DFT results

Crystal	Symmetry	Method	Result
monoclinic CaN$_{2}$	C2/c, no. 15	r²SCAN	V/N 12.9 A^3/atom
orthorhombic LaGaAl$_{2}$	Amm2, no. 38	r²SCAN	V/N 22.1 A^3/atom
monoclinic GdTa$_{3}$O$_{9}$	P2$_{1}$/m, no. 11	r²SCAN	elastic tensor component C$_{46}$ -3.9 GPa
K2HfBr2Cl4	C2/m	r²SCAN+rVV10 shifted to the HSE06 gap	n(0) 1.79; optical dielectric constant 3.21; index of refraction at 589 nm 1.83; optical anisotropy Δn in the long-wavelength limit 0.043; birefringence Δn at 589 nm 0.051; Abbe's number 29
tetragonal BaPt$_{4}$B$_{4}$	I4/m, no. 87	r²SCAN	DOS at the Fermi level (SOC included) 0.20 per eV per atom
monoclinic LiBiAs$_{2}$O$_{7}$	C2, no. 5	r²SCAN	computed energy gap 3.58 eV
Sr3Ir4Zn2	C2/m	r²SCAN	spontaneous magnetization 0.064 T; spin polarization of the density of states at the Fermi level -42 %
orthorhombic BaSrCuSi$_{3}$	Fmmm, no. 69	r²SCAN	electric field gradient V$_{zz}$ at Ba 7.06 ×10²¹ V/m²; Ba quadrupolar asymmetry parameter η$_{Q}$ 0.81; magnitude of the Ba quadrupole coupling constant 40.3 MHz; highest Ba NQR frequency 22.3 MHz; electric field gradient V$_{zz}$ at Sr -1.80 ×10²¹ V/m²; Sr quadrupolar asymmetry parameter η$_{Q}$ 0.25
orthorhombic Pd$_{5}$Pt$_{6}$Sb	Immm, no. 71	r²SCAN	electric field gradient V$_{zz}$ at Sb -2.56 ×10²¹ V/m²; Sb quadrupolar asymmetry parameter η$_{Q}$ 0.18; magnitude of the Sb quadrupole coupling constant 33.6 MHz; highest Sb NQR frequency 10.0 MHz
Cs3BiCl6	C2/c	r²SCAN+rVV10	hole effective mass along [001] 1.9 m₀
hexagonal BaSrCu$_{4}$Si$_{2}$	P$\bar{6}$m2, no. 187	r²SCAN	Ba 5p electron count per atom (filled states) 6.0; barium 5p band centre (filled states only, Fermi level at zero) -14.26 eV; Cu 3d electron count per atom (filled states) 9.8; copper 3d band centre (filled states only, Fermi level at zero) -3.65 eV; Si 3p electron count per atom (filled states) 3.9; silicon 3p band centre (filled states only, Fermi level at zero) -3.21 eV
orthorhombic CuAu$_{5}$Al	Cmcm, no. 63	r²SCAN	DOS at the Fermi level (SOC included) 0.26 per eV per atom